1. wurtzite aluminum nitride, C(N)–V(N) pair, charge +1, spin 1/2, about Cs symmetry, nucleus: Al with 4 N at 1.87 to 1.91 Å, 2.98 Å from the atom with the most spin, mean of 2 alike: PBEsol on HSE06 geometries (remark: rough, as it's sensitive to the k-mesh; the isotropic part lacks core polarization) ²⁷Al Fermi contact coupling A_iso 9.88 MHz, ²⁷Al dipolar hyperfine coupling b (A_∥ = a_iso + 2b) 0.55 MHz
2. α-aluminium oxide (R-3c, No. 167), C(O)–N(O) pair, charge +2, spin 1/2, about C1 symmetry, nucleus: Al with 5 O at 1.82 to 2.01 Å and 1 N at 2.25 Å, 3.17 Å from the atom with the most spin: PBEsol on HSE06 geometries (remark: the isotropic part lacks core polarization) ²⁷Al Fermi contact coupling A_iso 20.4 MHz, ²⁷Al dipolar hyperfine coupling b (A_∥ = a_iso + 2b) 2.64 MHz